First-principles data

r2SCAN gives a neutral vacancy on the Ba sublattice (site 2 of 2) in YLaBa2Se4 [P2/m, No. 10] (32 atoms per supercell) a density of states N(E) averaged over approximately EF ± 0.4 eV of 0.372 states/eV per atom.
r2SCAN gives the SnAg2Te3 (010) surface [Fdd2, No. 43] (20.3 Å thick film) a conduction band minimum below the vacuum level of 4.8 eV.
mBEEF gives Rh5NiMg5P [C2/m, No. 12] (intermediate defect pair) a density of states N(E) averaged over approximately EF ± 0.4 eV of 0.298 states/eV per atom.
PET-OMat-S (machine-learned potential) predicts that a neutral Mo-on-W antisite (next to 6 Ag, 2 Ir and 4 W) in WMoIrAg [Pmm2] (32-atom cell, from the pure elements) has a ΔEf of -0.3 eV.
HSE06 predicts that Co substituting for Se in beta-InSe [P63/mmc, No. 194] (25% Co doping) (remark: doubtful) has a total magnetization of the cell of 0.000 μ_B and a largest single-site spin moment (m_max) of 0.000 μ_B.
HSE06+D3(BJ) gives W3TaSSe7 [Cm, No. 8] (remark: doubtful: a reported test of magnetic order or of stability may not show what is said of it) a density of states N(E) averaged over approximately EF ± 0.4 eV of 0.191 states/eV per atom.
r2SCAN gives Bi2Sc2La2P [I4/mmm, No. 139] a density of states N(E) averaged over approximately EF ± 0.2 eV of 0.866 states/eV per atom.
r2SCAN+SOC gives the (100) surface of MgLaSn [P4/nmm] (13.8 Å film) an E_surf of 1.0 J/m^2.